DFT results

Formula & Space group & Case & Functional & Remark & Result \\
\hline
ordered InP$_{0.875}$As$_{0.125}$ & Fmm2 & - & MGGAC & - & hole mass (harmonic mean over directions) 0.230 m_e \\
SnBi$_2$SrO$_6$ & R3 & ε$_{biax}$ = -2.4% in the (10$\bar{1}$0) plane & EV93 & doubtful & hole mass (harmonic mean over directions) 2.232 m_e \\
CuSrSBr & P4/nmm & - & OFR2 & doubtful & hole mass (harmonic mean over directions) 1.077 m_e \\
AuCuCs$_2$Cl$_2$Br$_4$ & I4/mmm & under uniaxial strain of -2% in the [100] direction & HSE06 hybrid DFT & doubtful & hole mass (harmonic mean over directions) 0.435 m_e \\
C$_{12}$H$_9$NOS$_2$ & P2$_1$/c & - & DFT-LDA & - & hole mass (harmonic mean over directions) 2.095 m_e \\
MgZn7S8 & I-42m & - & DFT (PBEsol) & - & hole mass (harmonic mean over directions) 0.390 m_e \\
ScHSSe & Cmc2$_1$ & ε$_{biax}$ = +3% in the (010) plane & r2SCAN+D3(BJ) & - & hole mass (harmonic mean over directions) 0.709 m_e; median energy of the optical transitions 5.149 eV; energy relative to the unstrained cell 12.59 meV/atom; mean in-plane stress, positive in tension 3.049 GPa \\
W$_2$Ca$_6$N$_6$O & R$\bar{3}$ & under an applied pressure of 6 GPa & r2SCAN meta-GGA & - & hole mass (harmonic mean over directions) 0.917 m_e; median energy of the optical transitions 5.591 eV \\
Cu2SiSeS2 & Cc & - & AM05 & - & hole mass (harmonic mean over directions) 0.408 m_e \\
PbCsSb & P6$_3$mc & - & vdW-DF-C09 & - & hole mass (harmonic mean over directions) 0.312 m_e; shear modulus (Hill average) 11.46 GPa; Young's modulus (Hill average) 29.43 GPa; elastic constant C11 35.79 GPa; elastic constant C12 18.25 GPa \\
HgInTeI & P3m1 & +1.6% biaxial strain in the (0001) plane & rVV10 & - & hole mass (harmonic mean over directions) 0.246 m_e; energy relative to the unstrained cell 2.281 meV/atom; mean in-plane stress, positive in tension 0.579 GPa \\
yttrium oxytungstate (Y$_2$WO$_6$) & C2/m & - & mBJ & doubtful & hole mass (harmonic mean over directions) 2.992 m_e \\